DFT results

When ordered Sr₀.₅Ca₁.₅CuSb (space group P-4m2) is calculated with HSE12s (remark: doubtful: it includes the strain energy of another functional's geometry), the energy relative to the composition-weighted average of Sr₂CuSb and Ca₂CuSb in their Fm-3m forms is 9.192 meV per atom.

We ran LDA (VWN) on Ca1 Cu1 Sb1 Sr1 (space group I-4m2) (remark: doubtful: it includes the strain energy of another functional's geometry) and found that its energy relative to the composition-weighted average of Sr₂CuSb and Ca₂CuSb in their Fm-3m forms is 14.95 meV per atom.